Task: estimate the DFT-r2SCAN result for olivine dimagnesium silicate (at 2.5 GPa).
Answer: reciprocal of the direction-averaged inverse hole effective mass 2.109 m₀

Task: estimate the DFT-PBE result for GaInO3 (Cm) (+3% biaxial strain in the (100) plane, other dimensions held) (remark: doubtful).
Answer: reciprocal of the direction-averaged inverse hole effective mass 4.870 m₀

Task: estimate the DFT-PBE result for Al7As4Sb3 (R3m).
Answer: reciprocal of the direction-averaged inverse hole effective mass 0.247 m₀

Q: What does r²SCAN+rVV10 give for ordered W0.25Mo0.75O3 (Pm) (+1.5% biaxial strain in the (001) plane, other dimensions held)?
A: The reciprocal of the direction-averaged inverse hole effective mass is 1.807 m₀.

Q: What does DFT-PBE give for ScKSTe (R3m)?
A: The reciprocal of the direction-averaged inverse hole effective mass is 0.344 m₀, the Hill shear modulus is 24.37 GPa, the E_VRH is 60.41 GPa, the single-crystal elastic constant C11 is 76.31 GPa and the single-crystal elastic constant C12 is 21.74 GPa.

Q: What does mBJ give for Mg3Zn3In4N8 (C2)?
A: The reciprocal of the direction-averaged inverse hole effective mass is 0.516 m₀.

Q: What does DFT-PBEsol give for Pb2SrTi3O9 (Amm2)?
A: The reciprocal of the direction-averaged inverse hole effective mass is 0.701 m₀.

Task: estimate the DFT (LDA) result for In2AlGaSSe3 (P3m1) (-1.6% uniaxial strain along [1-100]).
Answer: reciprocal of the direction-averaged inverse hole effective mass 0.224 m₀

Q: What does DFT-PBEsol give for Al2GaAs3 (Imm2)?
A: The reciprocal of the direction-averaged inverse hole effective mass is 0.182 m₀.

Task: estimate the DFT (LDA) result for ordered Al0.75In0.25N (I4/mmm) (on the lattice of Sc3InN4).
Answer: reciprocal of the direction-averaged inverse hole effective mass 0.508 m₀

Q: What does DFT-PBE give for InYGeSiO7 (P1) (-1% biaxial strain in the (001) plane) (remark: doubtful)?
A: The reciprocal of the direction-averaged inverse hole effective mass is 1.918 m₀.

Q: What does GLLB-SC give for AlIn2N3 (P-3m1) (+2.4% uniaxial strain along [11-20]) (remark: doubtful)?
A: The reciprocal of the direction-averaged inverse hole effective mass is 0.596 m₀.